Within r²SCAN, V2OsC (space group P63/mmc) is found to have a volume of 11.4 Å³/atom.
Within HSE, tetragonal CrO₄Pr (space group I4₁/amd) (remark: 4f levels left out) is found to have a computed band gap of 2.27 eV.
Within r²SCAN, Fe4CoSiB2 (space group I4/mcm) is found to have a volume of 9.7 Å³/atom.
Within HSE06+D3, rhombohedral GeO₃Ti (space group R3̄) is found to have a formation energy of -2.32 eV/atom.
cubic Cd₃MgS₄ (space group P4̄3m) was studied in r2SCANh, where its volume equals 24.6 Å³/atom.
Measurements on Cl6Cs2Ta (Fm-3m) find a formation enthalpy of -1711 kJ/mol (single crystal, 298 K). cubic Cl₆Cs₂Ta (space group Fm3̄m) was studied in r²SCAN, where its formation energy equals -1.98 eV/atom.
hexagonal Ge₆Mn₆Zr (space group P6/mmm) (j: 0.91, double counting: fixed, bands: r2scan, kelvin: 600) was studied in r2SCAN+DMFT at 600 K with J = 0.91 eV and a fixed double counting, paramagnetic, where its paramagnet's gap by DMFT equals 0.0 eV, its paramagnet's largest lasting local moment along one axis by DMFT equals 2.17 μB and its largest instantaneous local moment along one axis by DMFT equals 2.80 μB.
Within r2SCAN+DMFT at 600 K with a fixed double counting, C1b MnNiSb is found to have a magnetic ions' share of the states at the poorer edge of the gap by DMFT, taken as 0 if there is no gap or a wide band sets it of 0.00 %.
Within r²SCAN, Ba2PtH6 (space group Cmce) is found to have a formation energy of -0.67 eV/atom.
The (110) face of tetragonal Hf₅Te₄ (space group I4/m) was studied in r²SCAN, where its work function equals 3.47 eV.
Within r²SCAN, triclinic BiLi₂S₃ (space group P1̄) is found to have a formation energy of -0.90 eV/atom.
The (221) surface of MnAl3 (space group P42/mnm) was studied in r²SCAN (remark: perhaps lowered by a distortion), where its surface energy equals 1.49 J/m2.
Within r2SCAN+U+rVV10, orthorhombic FeMnO₄Si (space group Pnma) is found to have a shear modulus of 54 GPa and a Young's modulus of 143 GPa.
RbCr3S5 (space group C2/m) was studied in r²SCAN, where its computed least direct gap equals 1.42 eV.
rhombohedral AlSiTe (space group R3̄m) was studied in r²SCAN, where its formation energy equals -0.31 eV/atom.
Within r²SCAN, L12 AlFe₃ is found to have a volume of 12.1 Å³/atom.